Calculated properties

Crystal & Space group & Functional & Cohesive energy correction ΔE_coh from diffusion quantum Monte Carlo [eV atom⁻¹] \\
\hline
verneite (Na₂Ca₃Al₂F₁₄) & - & diffusion Monte Carlo on cohesion (with LDA's fixed nodes, against r²SCAN) & 0.01 \\
YBr₂Cl & C2/m & diffusion Monte Carlo on cohesion (with LDA's fixed nodes, against r²SCAN+rVV10) & 0.05 \\
Mg₃Al₂Se₆ & R3 & diffusion Monte Carlo on cohesion (with LDA's fixed nodes, against r²SCAN+rVV10) & -0.12 \\
Rb3HTe & Pm-3m & diffusion Monte Carlo on cohesion (with LDA's fixed nodes, against r²SCAN+rVV10) & -0.07 \\
LiBaP & P6₃/mmc & diffusion Monte Carlo on cohesion (with LDA's fixed nodes, against r²SCAN) & -0.02 \\
SiSeS & C2/m & diffusion Monte Carlo on cohesion (with LDA's fixed nodes, against r²SCAN+rVV10) & -0.13 \\
Na₂Sr(SO₄)₂ & R3̄m & diffusion Monte Carlo on cohesion (with LDA's fixed nodes, against r²SCAN) & -0.07 \\
Ba2ZrS4 & I4/mmm & diffusion Monte Carlo on cohesion (with LDA's fixed nodes, against r²SCAN) & 0.01 \\